| Compound | Space group | Method | Remark | Enthalpy of mixing ΔH_mix from the R3m end members MgCdZnTe3 and MgCdZnSe3 [meV/atom] |
|---|---|---|---|---|
| MgCdZnTeSe2 | Pm | r2SCAN-L | doubtful: it includes the strain energy of another functional's geometry | 8.564 |